First-principles data

Q: What does r²SCAN give for Br-substituted β-Ga2O3 (C2/m, Br on O sites, Br/(Br+O) = 2.78 at.%, 1.6×10²¹ cm⁻³) (periodic array of neutral dopants, site beside 3 Ga (1 of them tetrahedral), at the undoped r2SCAN lattice, no spin-orbit coupling) (remark: not checked against measurements; forms that distort the whole host were lower)?
A: The doped-to-undoped band velocity ratio at the Fermi surface, corrected for supercell band folding is 0.99, the spectral weight of the unfolded band at the Fermi surface is 93 %, the Br band character at E_F is 1.5 % and the wavefunction weight of the undoped band on the replaced atom at k_F is 1.5 %.

Q: What does LAK on r2SCAN geometries give for crystalline silicon (Fd-3m) doped to 1.5×10²¹ cm⁻³ with substitutional arsenic (3.12 atomic percent) (neutral dopants on a regular lattice, r2SCAN cell of the dopant-free crystal, SOC off) (remark: not checked against measurements)?
A: The doped-to-undoped band velocity ratio at the Fermi surface, corrected for supercell band folding is 0.98, the spectral weight of the unfolded band at the Fermi surface is 88 %, the As band character at E_F is 7.2 % and the wavefunction weight of the undoped band on the replaced atom at k_F is 3.1 %.

Task: estimate the HSE06 on r2SCAN geometries result for SiGe (F-43m) with a substitutional aluminum concentration of 1.5×10²¹ cm⁻³ (6.25% of the silicon sublattice) (ordered alloy, neutral dopants in a periodic supercell, undoped r2SCAN lattice parameters, without SOC) (remark: not checked against measurements).
Answer: doped-to-undoped band velocity ratio at the Fermi surface, corrected for supercell band folding 0.99, spectral weight of the unfolded band at the Fermi surface 84 %, Al band character at E_F 4.4 % and wavefunction weight of the undoped band on the replaced atom at k_F 2.5 %

Task: estimate the LAK on r2SCAN geometries result for La-substituted β-Ga2O3 (C2/m, La on Ga sites, La/(La+Ga) = 4.17 at.%, 1.6×10²¹ cm⁻³) (neutral dopants periodically arranged on C_s sites with 6-fold oxygen coordination, undoped lattice constants from r2SCAN, SOC omitted) (remark: not checked against measurements).
Answer: conduction band velocity normalized to the undoped band's at the level one electron per dopant would reach (corrected for the dopant array's band folding) 1, spectral weight of the unfolded conduction band at the level corresponding to one electron per dopant 91 %, La-projected weight of the conduction band at the E_F expected for one electron per dopant 0.7 % and host CB weight on the substitution site before doping (at E_F for one electron per dopant) 2.1 %

Q: What does HSE06 on r2SCAN geometries give for InP (F-43m) with S replacing 3.7% of the P atoms (7.3×10²⁰ cm⁻³) (periodic doping, neutral charge state, lattice vectors held at pristine r2SCAN+rVV10 values, SOC off) (remark: not checked against measurements)?
A: The doped-to-undoped band velocity ratio at the Fermi surface, corrected for supercell band folding is 0.98, the spectral weight of the unfolded band at the Fermi surface is 94 %, the S band character at E_F is 4.9 % and the wavefunction weight of the undoped band on the replaced atom at k_F is 1.5 %.

Q: What does LAK on r2SCAN geometries give for GaAs (F-43m) with Sn on 1.56% of the Ga sites (3.4×10²⁰ cm⁻³) (periodic array of neutral dopants, at the undoped r2SCAN lattice, no spin-orbit coupling) (remark: not checked against measurements)?
A: The doped-to-undoped band velocity ratio at the Fermi surface, corrected for supercell band folding is 0.98, the spectral weight of the unfolded band at the Fermi surface is 98 %, the Sn band character at E_F is 9.0 % and the wavefunction weight of the undoped band on the replaced atom at k_F is 0.9 %.

Q: What does r²SCAN give for the P42/mnm phase of SnO2 in which hafnium substitutes for 3.12% of the tin atoms (8.6×10²⁰ dopants per cm³) (neutral dopants on a regular lattice, r2SCAN cell of the dopant-free crystal, SOC off) (remark: not checked against measurements)?
A: The conduction band velocity normalized to the undoped band's at the level one electron per dopant would reach (corrected for the dopant array's band folding) is 0.98, the spectral weight of the unfolded conduction band at the level corresponding to one electron per dopant is 97 %, the Hf-projected weight of the conduction band at the E_F expected for one electron per dopant is 0.4 % and the host CB weight on the substitution site before doping (at E_F for one electron per dopant) is 1.7 %.

Q: What does r²SCAN give for 3C-SiC (F-43m) with Sn on 3.12% of the Si sites (1.5×10²¹ cm⁻³) (periodic array of neutral dopants, at the undoped r2SCAN lattice, no spin-orbit coupling) (remark: not checked against measurements)?
A: The conduction band velocity normalized to the undoped band's at the level one electron per dopant would reach (corrected for the dopant array's band folding) is 0.99, the spectral weight of the unfolded conduction band at the level corresponding to one electron per dopant is 97 %, the Sn-projected weight of the conduction band at the E_F expected for one electron per dopant is 3.2 % and the host CB weight on the substitution site before doping (at E_F for one electron per dopant) is 2.3 %.

Task: estimate the TASK on r2SCAN geometries result for ZnO (P63mc) with Ca on 2.78% of the Zn sites (1.2×10²¹ cm⁻³) (periodic array of neutral dopants, at the undoped r2SCAN lattice, no spin-orbit coupling) (remark: not checked against measurements).
Answer: conduction band velocity normalized to the undoped band's at the level one electron per dopant would reach (corrected for the dopant array's band folding) 1, spectral weight of the unfolded conduction band at the level corresponding to one electron per dopant 96 %, Ca-projected weight of the conduction band at the E_F expected for one electron per dopant 0.3 % and host CB weight on the substitution site before doping (at E_F for one electron per dopant) 1.2 %

Task: estimate the TASK on r2SCAN geometries result for W-doped InGaZnO4 (R3m, 11.1% of Zn sites substituted, 1.4×10²¹ cm⁻³) (ordered uncharged dopants of point symmetry m, crystal with separate gallium and zinc layers, r2SCAN-optimized lattice of the undoped material, spin-orbit effects ignored) (remark: not checked against measurements).
Answer: doped-to-undoped band velocity ratio at the Fermi surface, corrected for supercell band folding 1, spectral weight of the unfolded band at the Fermi surface 94 %, W band character at E_F 2.5 % and wavefunction weight of the undoped band on the replaced atom at k_F 1.1 %

Q: What does TASK on r2SCAN geometries give for GaAs (F-43m) with a substitutional sulfur concentration of 1.4×10²¹ cm⁻³ (6.25% of the arsenic sublattice) (neutral dopants on a regular lattice, r2SCAN cell of the dopant-free crystal, SOC off) (remark: not checked against measurements)?
A: The doped-to-undoped band velocity ratio at the Fermi surface, corrected for supercell band folding is 0.94, the spectral weight of the unfolded band at the Fermi surface is 80 %, the S band character at E_F is 6.9 % and the wavefunction weight of the undoped band on the replaced atom at k_F is 2.4 %.

Q: What does LAK on r2SCAN geometries give for GaAs (F-43m) with a substitutional magnesium concentration of 1.4×10²¹ cm⁻³ (6.25% of the gallium sublattice) (neutral dopants on a regular lattice, r2SCAN cell of the dopant-free crystal, SOC off) (remark: not checked against measurements)?
A: The doped-to-undoped band velocity ratio at the Fermi surface, corrected for supercell band folding is 0.92, the spectral weight of the unfolded band at the Fermi surface is 88 %, the Mg band character at E_F is 1.2 % and the wavefunction weight of the undoped band on the replaced atom at k_F is 1.8 %.

Q: What does r²SCAN give for 3C-SiC (F-43m) with Al on 3.7% of the C sites (1.8×10²¹ cm⁻³) (periodic array of neutral dopants, at the undoped r2SCAN lattice, no spin-orbit coupling) (remark: not checked against measurements)?
A: The band velocity relative to the undoped band's (corrected for the array's band folding, valence band, at the level that one hole per dopant would reach) is 0.73, the spectral weight retained by the unfolded valence band at the level one hole per dopant would reach is 66 %, the share of the band on Al (valence band, at the level that one hole per dopant would reach) is 1.3 % and the share of the band on the replaced atom before doping (valence band, at the level that one hole per dopant would reach) is 2.7 %.

Task: estimate the TASK on r2SCAN geometries result for B-doped InGaZnO4 (R3m, 25% of In sites substituted, 3.1×10²¹ cm⁻³) (ordered uncharged dopants of point symmetry m, crystal with separate gallium and zinc layers, r2SCAN-optimized lattice of the undoped material, spin-orbit effects ignored) (remark: not checked against measurements; the host is distorted throughout the cell).
Answer: conduction band velocity normalized to the undoped band's at the level one electron per dopant would reach (corrected for the dopant array's band folding) 0.95, spectral weight of the unfolded conduction band at the level corresponding to one electron per dopant 77 %, B-projected weight of the conduction band at the E_F expected for one electron per dopant 0.6 % and host CB weight on the substitution site before doping (at E_F for one electron per dopant) 5.8 %

Task: estimate the r²SCAN result for In2O3 (Ia-3) doped on In sites at an atomic ratio Lu/(Lu + In) = 6.25% (1.9×10²¹ cm⁻³) (neutral dopants periodically arranged on sites of symmetry 2 with 6-fold oxygen coordination, undoped lattice constants from r2SCAN, SOC omitted) (remark: not checked against measurements; another form is close in energy, and other methods may prefer it).
Answer: conduction band velocity normalized to the undoped band's at the level one electron per dopant would reach (corrected for the dopant array's band folding) 0.99, spectral weight of the unfolded conduction band at the level corresponding to one electron per dopant 97 %, Lu-projected weight of the conduction band at the E_F expected for one electron per dopant 1.3 % and host CB weight on the substitution site before doping (at E_F for one electron per dopant) 3.4 %

Task: estimate the LAK on r2SCAN geometries result for Tl-doped InGaZnO4 (R3m, 25% of In sites substituted, 3.1×10²¹ cm⁻³) (Ga/Zn layer-ordered crystal, periodic neutral dopants, pristine r2SCAN cell, no SOC) (remark: not checked against measurements).
Answer: conduction band velocity normalized to the undoped band's at the level one electron per dopant would reach (corrected for the dopant array's band folding) 0.98, spectral weight of the unfolded conduction band at the level corresponding to one electron per dopant 70 %, Tl-projected weight of the conduction band at the E_F expected for one electron per dopant 29 % and host CB weight on the substitution site before doping (at E_F for one electron per dopant) 5.9 %

Task: estimate the HSE06 on r2SCAN geometries result for SiGe (F-43m) with a substitutional antimony concentration of 1.5×10²¹ cm⁻³ (6.25% of the germanium sublattice) (ordered alloy, neutral dopants in a periodic supercell, undoped r2SCAN lattice parameters, without SOC) (remark: not checked against measurements).
Answer: doped-to-undoped band velocity ratio at the Fermi surface, corrected for supercell band folding 1.02, spectral weight of the unfolded band at the Fermi surface 96 %, Sb band character at E_F 8.1 % and wavefunction weight of the undoped band on the replaced atom at k_F 3.3 %

Task: estimate the r²SCAN result for SiGe (F-43m) with In replacing 0.926% of the Si atoms (2.2×10²⁰ cm⁻³) (ordered alloy, neutral dopants in a periodic supercell, undoped r2SCAN lattice parameters, without SOC) (remark: not checked against measurements).
Answer: doped-to-undoped band velocity ratio at the Fermi surface, corrected for supercell band folding 0.95, spectral weight of the unfolded band at the Fermi surface 83 %, In band character at E_F 3.3 % and wavefunction weight of the undoped band on the replaced atom at k_F 0.4 %

Q: What does r²SCAN give for GaAs (F-43m) with Zn replacing 1.56% of the Ga atoms (3.4×10²⁰ cm⁻³) (neutral dopants on a regular lattice, r2SCAN cell of the dopant-free crystal, SOC off) (remark: not checked against measurements)?
A: The doped-to-undoped band velocity ratio at the Fermi surface, corrected for supercell band folding is 0.98, the spectral weight of the unfolded band at the Fermi surface is 95 %, the Zn band character at E_F is 1.5 % and the wavefunction weight of the undoped band on the replaced atom at k_F is 0.4 %.

Q: What does TASK on r2SCAN geometries give for Si3Ge (P-4m2) with a substitutional C concentration of 3.8×10²⁰/cm³ (3.12% of Ge lattice sites) (ordered alloy, neutral dopants in a periodic supercell, undoped r2SCAN lattice parameters, without SOC) (remark: not checked against measurements)?
A: The conduction band velocity normalized to the undoped band's at the level one electron per dopant would reach (corrected for the dopant array's band folding) is 0.98, the spectral weight of the unfolded conduction band at the level corresponding to one electron per dopant is 92 %, the C-projected weight of the conduction band at the E_F expected for one electron per dopant is 2.4 % and the host CB weight on the substitution site before doping (at E_F for one electron per dopant) is 1.3 %.

Task: estimate the TASK on r2SCAN geometries result for ZnO:B (P63mc, [B] = 2.6×10²¹ cm⁻³, 6.25% of Zn sites) (neutral dopants on a regular lattice, r2SCAN cell of the dopant-free crystal, SOC off) (remark: not checked against measurements; the mass is rough, as the band is strongly mixed).
Answer: doped-to-undoped band velocity ratio at the Fermi surface, corrected for supercell band folding 0.82

Task: estimate the HSE06 on r2SCAN geometries result for GaN:Mg (P63mc, [Mg] = 1.2×10²¹ cm⁻³, 2.78% of Ga sites) (neutral dopants on a regular lattice, r2SCAN cell of the dopant-free crystal, SOC off) (remark: not checked against measurements).
Answer: doped-to-undoped band velocity ratio at the Fermi surface, corrected for supercell band folding 0.99, spectral weight of the unfolded band at the Fermi surface 83 %, Mg band character at E_F 0.8 % and wavefunction weight of the undoped band on the replaced atom at k_F 0.6 %

Task: estimate the HSE06 on r2SCAN geometries result for GaAs (F-43m) with Be replacing 3.7% of the Ga atoms (8.1×10²⁰ cm⁻³) (neutral dopants on a regular lattice, r2SCAN cell of the dopant-free crystal, SOC off) (remark: not checked against measurements).
Answer: doped-to-undoped band velocity ratio at the Fermi surface, corrected for supercell band folding 1, spectral weight of the unfolded band at the Fermi surface 99 %, Be band character at E_F 0.8 % and wavefunction weight of the undoped band on the replaced atom at k_F 1.0 %

Task: estimate the LAK on r2SCAN geometries result for Nb-substituted R3m InGaZnO4 (Ga-site fraction 6.25%, dopant density 7.7×10²⁰ cm⁻³) (ordered uncharged dopants of point symmetry m, crystal with separate gallium and zinc layers, r2SCAN-optimized lattice of the undoped material, spin-orbit effects ignored) (remark: not checked against measurements; another form is close in energy, and other methods may prefer it).
Answer: doped-to-undoped band velocity ratio at the Fermi surface, corrected for supercell band folding 0.97, spectral weight of the unfolded band at the Fermi surface 97 %, Nb band character at E_F 1.1 % and wavefunction weight of the undoped band on the replaced atom at k_F 1.0 %